Calculated properties

Crystal; Space group; Case; Functional; On-site force constant of Pt (softest direction) [eV/Å²]; On-site force constant of Pt (intermediate direction) [eV/Å²]; On-site force constant of Pt (stiffest direction) [eV/Å²]
ZnInGaO4; R3m; Pt on Ga's site, ordered model, charge -1, Pt relaxed off the site; r2SCAN meta-GGA; 11.0; 30.3; 33.9